DFT results

formula, symmetry, method, interband contribution to ε_2 at 3 eV, interband contribution to ε_2 at 5 eV
CaPd₂Al₄, P4₂/mnm, r²SCAN, 11, 5.3